HSE06 predicts that Ba$_2$AgSb (space group R3m, No. 160) has a theoretical smallest direct gap of 1.134 eV.